Calculated properties

When SrAg<sub>2</sub>Sn<sub>2</sub> (I4/mmm, no. 139) is calculated with r2SCAN, the hyperbolic bandwidth is 0.00 eV and the mean imaginary dielectric constant ε₂ due to interband transitions at wavelengths of 800 to 2500 nm is 25. We ran r2SCAN on Mg<sub>2</sub>Hf<sub>2</sub>Zr (I4/mmm, no. 139) and found that its hyperbolic bandwidth is 0.00 eV and its mean imaginary dielectric constant ε₂ due to interband transitions at wavelengths of 800 to 2500 nm is 46.